First-principles data

r²SCAN predicts that Sn2GaO in R3m has an electronic density of states near the Fermi level (within about 0.2 eV) of 0.356 states/eV per atom and a mean Fermi velocity ⟨vF⟩ of 8.802 10⁵ m/s.
WC predicts that rhombohedral Bi2AsS in R-3m has an electronic density of states near the Fermi level (within about 0.2 eV) of 0.456 states/eV per atom and a mean Fermi velocity ⟨vF⟩ of 8.939 10⁵ m/s.
BEEF-vdW gives hexagonal InCu in P63/mmc an electronic density of states near the Fermi level (within about 0.2 eV) of 0.450 states/eV per atom and a mean Fermi velocity ⟨vF⟩ of 10.48 10⁵ m/s.
DFT-LDA gives trigonal RuNi2Al3 in P-3m1 an electronic density of states near the Fermi level (within about 0.2 eV) of 0.500 states/eV per atom.
OFR2 gives orthorhombic Hf2Ti2CN in Cmmm an electronic density of states near the Fermi level (within about 0.2 eV) of 0.508 states/eV per atom.
PBEsol+SOC predicts that tetragonal Ni5Li in P4/mmm has an electronic density of states near the Fermi level (within about 0.2 eV) of 1.377 states/eV per atom, a highest spin magnetic moment among all atomic sites of 0.632 μB and a magnitude of the largest atomic orbital magnetic moment of 0.049 μB.
r²SCAN gives TiPtCu4 in F-43m an electronic density of states near the Fermi level (within about 0.2 eV) of 0.376 states/eV per atom.
SCAN predicts that trigonal Sc2HfCu2 in P-3m1 (with the lattice vectors of Sc2HfIr2) has an electronic density of states near the Fermi level (within about 0.2 eV) of 0.950 states/eV per atom.
HSE12s+SOC predicts that orthorhombic AuCu2Ag in Pmmm (remark: doubtful: the k-mesh, or the interpolation on it, may be too coarse) has an electronic density of states near the Fermi level (within about 0.2 eV) of 0.241 states/eV per atom and a mean Fermi velocity ⟨vF⟩ of 11.29 10⁵ m/s.
r²SCAN gives tetragonal TiVCo2P2 in P-4m2 an electronic density of states near the Fermi level (within about 0.2 eV) of 0.471 states/eV per atom, a spin polarization around the Fermi energy of 88.12 % and a highest spin magnetic moment among all atomic sites of 1.114 μB.
HSE gives cubic TiRuRhSn in F-43m an electronic density of states near the Fermi level (within about 0.2 eV) of 0.881 states/eV per atom and a mean Fermi velocity ⟨vF⟩ of 2.491 10⁵ m/s.
WC predicts that trigonal Zr2Se in P-3m1 has an electronic density of states near the Fermi level (within about 0.2 eV) of 0.365 states/eV per atom and a mean Fermi velocity ⟨vF⟩ of 2.987 10⁵ m/s.